Calculations on ZrTaC2 (R-3m) with r2SCAN yield a D_calc of 10.26 g cm⁻³, a formation energy with respect to competing phases of -18 meV/atom, a cohesion energy of 8.12 eV per atom and a total DOS at the Fermi energy of 0.27 per eV per atom.